| crystal | symmetry | case | theory | remark | result |
|---|---|---|---|---|---|
| Ru<sub>2</sub>Al<sub>3</sub> | I4/mmm | Ti<sub>Ru</sub>, 1 of 10 replaced | v2-sregTM | - | D(E) averaged from about 0.4 eV below to about 0.4 eV above E<sub>F</sub> 0.287 states/eV per atom |
| Sc<sub>2</sub>Sb (101) surface | P4/nmm | 3.7-Å-thick slab | SOGGA | - | work function 2.37 eV |
| AlSiS<sub>3</sub> | P-31m | - | r2SCAN | - | elastic constant C<sub>33</sub> 107.5 GPa; elastic constant C<sub>44</sub> 40.04 GPa; Hill-averaged Poisson ratio 0.233; polycrystalline longitudinal sound velocity 7.316 km/s; polycrystalline shear wave velocity 4.316 km/s; Debye temperature from elastic constants 531.0 K |
| Ga8PAs6Sb | Pm | neutral P-on-Ga antisite (site 7 of 8), 32-atom cell, from the pure elements | PET-OMat-S (machine-learned potential) | - | formation enthalpy 2.10 eV |
| Ba<sub>2</sub>MgAl<sub>3</sub>Ge<sub>4</sub> | P-4m2 | Va<sub>Ge</sub><sup>0</sup> (site 3 of 3), 30-atom simulation cell | r2SCAN | - | D(E) averaged from about 0.4 eV below to about 0.4 eV above E<sub>F</sub> 0.301 states/eV per atom |
| RbCdBiBr<sub>2</sub>Cl<sub>4</sub> | C2 | - | PBEsol | - | directional harmonic mean hole mass ⟨1/m<sub>h</sub>*⟩⁻¹ 3.892 mₑ; energy relative to the composition-weighted average of RbCdBiBr<sub>6</sub> and RbCdBiCl<sub>6</sub> in their P312 forms -0.376 meV atom⁻¹ |
| RhPd<sub>14</sub>Ag | Amm2 | Ag<sub>Pd</sub><sup>0</sup> (site 3 of 7), 48-atom simulation cell | r2SCAN+D3(BJ) | - | D(E) averaged from about 0.4 eV below to about 0.4 eV above E<sub>F</sub> 1.243 states/eV per atom; spin polarisation in the vicinity of the Fermi level -34.34 %; total spin magnetic moment of the cell 19.39 μB; largest atomic spin magnetic moment 1.360 μB |
| CsHBr<sub>2</sub> | I4/mcm | - | PET-MAD-S 1.6 (machine-learned potential) | - | Voigt–Reuss–Hill shear modulus 5.86 GPa; E<sub>Hill</sub> 15.00 GPa; elastic constant C<sub>11</sub> 19.80 GPa; elastic constant C<sub>12</sub> 9.51 GPa; elastic constant C<sub>13</sub> 7.78 GPa; elastic constant C<sub>33</sub> 14.47 GPa |
| Nb3In | Pm-3n | Ga substituting for In, 1 in 8 | HSE06 | - | D(E) averaged from about 0.4 eV below to about 0.4 eV above E<sub>F</sub> 1.023 states/eV per atom |
| Pd<sub>3</sub>Au<sub>4</sub>Cu | C2/m | - | HSE06 | doubtful: it includes the strain energy of another functional's geometry | formation energy from the elements -0.15 eV atom⁻¹ |
| Mg<sub>4</sub>YCu | Cmmm | - | r2SCAN | - | D(E) averaged from about 0.4 eV below to about 0.4 eV above E<sub>F</sub> 0.498 states/eV per atom |
| BaMg<sub>4</sub>In<sub>8</sub> | C2/m | Va<sub>Mg</sub><sup>0</sup>, 26-atom simulation cell | LDA | - | D(E) averaged from about 0.4 eV below to about 0.4 eV above E<sub>F</sub> 0.442 states/eV per atom |
| Sr2Pb4Te3Se3 | C2/m | - | mBEEF | - | CBM effective mass 0.19 mₑ |
| SrPb<sub>2</sub>C<sub>3</sub>O<sub>9</sub> | C2 | - | PBEsol | - | directional harmonic mean hole mass ⟨1/m<sub>h</sub>*⟩⁻¹ 2.376 mₑ |
| Ti<sub>6</sub>C<sub>3</sub>N<sub>2</sub> (110) surface | C2/m | 13.0-Å-thick slab | SG4 | doubtful: it includes the strain energy of another functional's geometry | γ<sub>surf</sub> 3.01 J m-2 |
| Cs<sub>3</sub>RbBr<sub>4</sub> | I4/mmm | Na<sub>Rb</sub>, 1 of 5 replaced | r2SCAN+D3(BJ)+SOC | - | substitution energy 0.86 eV |
| Mg<sub>4</sub>Y<sub>3</sub>Cu<sub>2</sub> (001) surface | C2/m | 7.6-Å-thick slab | PBEsol | - | γ<sub>surf</sub> 0.89 J m-2 |
| C11b molybdenum digermanide | - | - | AM05 | - | D(E) averaged from about 0.4 eV below to about 0.4 eV above E<sub>F</sub> 0.250 states/eV per atom |
| Rh<sub>4</sub>Cu | I4/m | - | rev-vdW-DF2 | - | D(E) averaged from about 0.2 eV below to about 0.2 eV above E<sub>F</sub> 1.161 states/eV per atom |
| Y<sub>2</sub>RuCo (110) surface | Fm-3m | 14.1-Å-thick slab | r2SCAN | doubtful: the cells may be in different spin or electronic states, so their differences needn't come from the stated change | γ<sub>surf</sub> 1.70 J m-2 |
| HfTaNb<sub>2</sub>Ni<sub>4</sub>Si<sub>8</sub> | I4mm | - | PBEsol | - | average volume per atom 13.7 A^3/atom |
| HC<sub>2</sub>N<sub>3</sub> (110) surface | Cmc2<sub>1</sub> | 11.6-Å-thick slab | r2SCAN | - | theoretical E<sub>g</sub> (direct) 3.704 eV |
| NbPtGe (010) surface | Pnma | 9.8-Å-thick slab | HSE06 | doubtful: it includes the strain energy of another functional's geometry | γ<sub>surf</sub> 2.11 J m-2 |
| Sc<sub>4</sub>STe<sub>5</sub> (100) surface | C2/m | 8.4-Å-thick slab | r2SCAN | - | D(E) averaged from about 0.2 eV below to about 0.2 eV above E<sub>F</sub> 0.205 states/eV per atom |
| Ta<sub>2</sub>TiMo<sub>5</sub> | Fmmm | - | EAM (force field) | - | average volume per atom 16.4 A^3/atom |
| 1T-platinum disulfide | P-3m1 | Fe<sub>Pt</sub>, Fe doping level: 16.7% | LDA | doubtful: the moment doesn't fit the electron count, so bands are partly filled on this k-mesh | theoretical energy gap between occupied and unoccupied states 0.000 eV |
| TaNb7 | I4/mmm | neutral Nb-on-Ta antisite, 32-atom cell | LDA | - | D(E) averaged from about 0.4 eV below to about 0.4 eV above E<sub>F</sub> 1.428 states/eV per atom |
| hcp silver | P6<sub>3</sub>/mmc | Fe<sub>Ag</sub>, 1 of 36 replaced | MACE-MPA-0 (machine-learned potential) | - | substitution energy 1.39 eV |
| Pt2Se3Te | Pm | sheet, 2 layers | HSE06+D3(BJ) | doubtful: this k-mesh is coarse for a metal | conduction band minimum below the vacuum level 4.07 eV |
| Cd5SSeTe3 | Cm | - | r2SCAN | - | formation energy from the elements -0.64 eV atom⁻¹ |
| Sr<sub>2</sub>GaNbO<sub>6</sub> | I4/m | - | PBEsol | - | elastic constant C<sub>33</sub> 290.8 GPa; elastic constant C<sub>44</sub> 32.17 GPa; Hill-averaged Poisson ratio 0.347; polycrystalline longitudinal sound velocity 6.491 km/s; polycrystalline shear wave velocity 3.143 km/s; Debye temperature from elastic constants 457.1 K |
| cesium octahydrotriborate (CsB<sub>3</sub>H<sub>8</sub>) | Cmcm | H<sub>i</sub><sup>0</sup>, 72-atom simulation cell | MS0 | - | total spin magnetic moment of the cell 1 μB; largest atomic spin magnetic moment 0.129 μB |